First-principles data

1. MgZnO2 in P3m1, P3m1 order with 50% unlike pairs: AM05 (remark: doubtful: it includes the strain energy of another functional's geometry) energy per atom referenced to the P3m1-ordered phase with 38% unlike pairs -2.061 meV per atom
2. trigonal GaAlP2 in P3m1, No. 156, P3m1 order with 50% unlike pairs: PBE+D3(BJ) (remark: doubtful: it includes the strain energy of another functional's geometry) energy per atom referenced to the P3m1-ordered phase with 38% unlike pairs 0.783 meV per atom
3. trigonal Ga3Al5N8 in P3m1, No. 156, P3m1 order with 12% unlike pairs: DFT-PBEsol energy per atom referenced to the P3m1-ordered phase with 38% unlike pairs -1.622 meV per atom
4. hexagonal Zn2SSe in P6_3mc, No. 186: PET-OMat-S (machine-learned potential) energy per atom referenced to the P3m1-ordered phase with 38% unlike pairs 0.246 meV per atom
5. trigonal HfSSe in P3m1, No. 156, P3m1 order with 50% unlike pairs: HSEsol (remark: doubtful: it includes the strain energy of another functional's geometry) energy per atom referenced to the P3m1-ordered phase with 38% unlike pairs -2.143 meV per atom
6. CdHgTe2 in P3m1, P3m1 order with 12% unlike pairs: Stillinger-Weber (force field) energy per atom referenced to the P3m1-ordered phase with 38% unlike pairs 0.002 meV per atom